Compound, Symmetry, Case, Method, Computed band gap Eg [eV]
GeSiC2, P-6m2, "ordered, space group P-6m2, 0% unlike pairs", PBE0@PBE, 2.83
K2Na2OI2, I4/mmm, at 2 GPa, HSE06@PBE, 3.10